[LAK on r²SCAN geometries] α-Ga₂O₃ (R-3c) containing 1.3×10²¹ cm⁻³ substitutional Ti on Ga sites (3.12% site fraction), neutral-dopant supercell, cell held at the pristine r2SCAN lattice, point symmetry 1 at the site, spin-orbit coupling omitted (remark: not checked against measurements; another form is close in energy, and other methods may prefer it): calculated centroid of the majority-spin Ti d-derived in-gap level, measured from the valence band maximum = 3.87 eV, calculated bottom of the majority-spin titanium d band inside the band gap above the valence-band edge = 3.86 eV, calculated upper edge of the majority-spin Ti d in-gap level relative to the VBM = 3.87 eV, occupancy of the majority-spin in-gap Ti d level = 96 %, PDOS weight on Ti of the majority-spin Ti-d in-gap state = 88 %